At the HSE06 on r2SCAN geometries level, an O atom (bonded to 1 In, 1 Ga and 2 Zn; 3.21 Å from the defect) at an O vacancy holding one H (charge +1; as H on metal; the missing O was bonded to 2 In and 1 Ga; nearest metals In at 2.0 Å, In at 2.2 Å, Ga at 2.9 Å, Ga at 3.1 Å and Zn at 3.2 Å) in low-density amorphous InGaZnO4 (5.53 g/cm³) (remark: such values missed their lab check; a learned potential made the glass) shows a ¹⁷O NMR quadrupolar coupling parameter C_Q of -2.70 MHz.